Na5HCl4 (R-3m), (11-20) surface, 5.8 Å film by HSE06 → theoretical direct gap Eg,dir 3.936 eV
CoCuFe4Pd2 (P4/mmm, No. 123) by PBEsol → DOS near EF (about ±0.4 eV) 0.933 states/eV per atom, spin polarization P close to the Fermi level -48.20 %, max. atomic spin moment ms 2.704 Bohr magnetons